Within r2SCAN-D4//ωB97X-D3(BJ), the gas-phase ion-pair formation e⁻ + MoOBr4 → MoOBr3⁺ + Br⁻ + e⁻ (remark: not checked against measurements) is found to have a minimum energy thermochemically required for the reaction at 0 K of 6.43 eV.